Calculated properties

| Compound | Space group | Case | Functional | Remark | Surface energy σ [J/m²] |
|---|---|---|---|---|---|
| KAs | P2$_1$2$_1$2$_1$, No. 19 | (001)-oriented surface, 5.8 Å thick | HISS | doubtful: it includes the strain energy of another functional's geometry | 0.20 |
| Ga2Al3Sb5 | I-4m2 | (100) surface, 6.5 Å film | PBEsol | - | 0.63 |
| TiSiGe | P2/c, No. 13 | (001)-oriented surface, 8.4 Å thick | r2SCAN+rVV10 | doubtful: it includes the strain energy of another functional's geometry | 1.97 |
| Hg3Zn2Te5 | Imm2 | (100) surface, 8.9 Å film | r2SCAN+D3(BJ) | - | 0.31 |
| IrSbS | Pca2$_1$, No. 29 | (100)-oriented surface, 9.0 Å thick | PET-OMAD-S (machine-learned potential) | - | 1.21 |
| ScAgZn$_2$ | F$\bar{4}$3m, No. 216 | (110)-oriented surface, 9.0 Å thick | HSE06 | doubtful: it includes the strain energy of another functional's geometry | 1.14 |
| Mg3PdAl3Ge2 | P-62m | (10-10) surface, 5.8 Å film | PBEsol | - | 1.07 |
| orthorhombic perovskite zinc metagermanate | - | (100)-oriented surface, 10.1 Å thick | LDA | doubtful: it includes the strain energy of another functional's geometry | 1.41 |
| BaMn$_2$C$_2$ | I4/mmm, No. 139 | (101)-oriented surface, 10.2 Å thick | PBEsol | - | 1.71 |
| ScNb$_2$B$_4$ | Immm, No. 71 | (010)-oriented surface, 6.7 Å thick | HSE06 | doubtful: it includes the strain energy of another functional's geometry | 4.08 |
| YNbAsO | P4/nmm, No. 129 | (100)-oriented surface, 7.9 Å thick | r2SCAN | - | 1.60 |
| SrSb$_2$ | P2$_1$/m, No. 11 | (110)-oriented surface, 9.5 Å thick | PBEsol | - | 0.58 |
| CoNi2Al4 | C2/m | (100) surface, 8.7 Å film | SOGGA | doubtful: it includes the strain energy of another functional's geometry | 1.84 |
| ZrIn$_3$ | I4/mmm, No. 139 | (100)-oriented surface, 4.2 Å thick | r2SCAN+SOC | - | 1.17 |
| Mg$_8$Bi | I4/mmm, No. 139 | (110)-oriented surface, 13.7 Å thick | MS-PBEl | doubtful: it includes the strain energy of another functional's geometry | 0.75 |
| vanadium(III) sulfide (V$_2$S$_3$) | R$\bar{3}$c, No. 167 | (11$\bar{2}$0)-oriented surface, 8.4 Å thick | HSE06 | doubtful: it includes the strain energy of another functional's geometry | -0.76 |
| CoPt$_2$Ni$_2$Si$_4$ | P3m1, No. 156 | (11$\bar{2}$0)-oriented surface, 3.9 Å thick | vdW-DF2 | doubtful: it includes the strain energy of another functional's geometry | 0.96 |
| CaFe$_2$Si$_2$ | I4/mmm, No. 139 | (101)-oriented surface, 10.8 Å thick | PBEsol | - | 2.01 |
| La$_2$Rh$_2$Bi | P4/mbm, No. 127 | (100)-oriented surface, 3.8 Å thick | PBEsol | - | 1.06 |
| LaAuZnAs$_2$ | P3m1, No. 156 | (11$\bar{2}$0)-oriented surface, 4.3 Å thick | r2SCAN+SOC | doubtful: it includes the strain energy of another functional's geometry | 0.60 |
| YZnAsO | R-3m | (11-20) surface, 7.8 Å film | LDA | doubtful: it includes the strain energy of another functional's geometry | 1.06 |
| TiAuZn$_2$ | F$\bar{4}$3m, No. 216 | (110)-oriented surface, 6.6 Å thick | LDA | doubtful: it includes the strain energy of another functional's geometry | 1.63 |
| CsO$_2$Cl | Cmcm, No. 63 | (100)-oriented surface, 9.7 Å thick | PET-OMat-S (machine-learned potential) | - | 0.16 |
| K$_2$HSBr | P2$_1$/m, No. 11 | (010)-oriented surface, 9.6 Å thick | mBEEF | doubtful: it includes the strain energy of another functional's geometry | 0.26 |
| Zr$_4$AuGa | P4/mcc, No. 124 | (101)-oriented surface, 6.3 Å thick | r2SCAN+SOC | doubtful: it includes the strain energy of another functional's geometry | 1.71 |
| Ca$_3$PdAl$_3$Ge$_2$ | P$\bar{6}$2m, No. 189 | (10$\bar{1}$0)-oriented surface, 12.0 Å thick | PET-OMAD-S (machine-learned potential) | - | 1.02 |
| V$_7$Mo$_2$ | C2/m, No. 12 | (100)-oriented surface, 13.5 Å thick | r2SCAN | - | 3.05 |
| cobalt digermanide (CoGe$_2$) | I4/mcm, No. 140 | (101)-oriented surface, 3.8 Å thick | PET-OMat-S (machine-learned potential) | - | 0.94 |
| NbRh$_2$Al | P4/mmm, No. 123 | (110)-oriented surface, 8.1 Å thick | TM | doubtful: it includes the strain energy of another functional's geometry | 2.80 |
| TiAuAl | P$\bar{6}$m2, No. 187 | (11$\bar{2}$0)-oriented surface, 10.9 Å thick | rev-vdW-DF2 | doubtful: it includes the strain energy of another functional's geometry | 1.87 |
| NbMo$_8$ | I4/mmm, No. 139 | (110)-oriented surface, 20.0 Å thick | LDA | doubtful: it includes the strain energy of another functional's geometry | 3.38 |
| SrCa$_3$Ge$_2$ | Pmc2$_1$, No. 26 | (010)-oriented surface, 9.0 Å thick | HSE12s | doubtful: it includes the strain energy of another functional's geometry | 0.63 |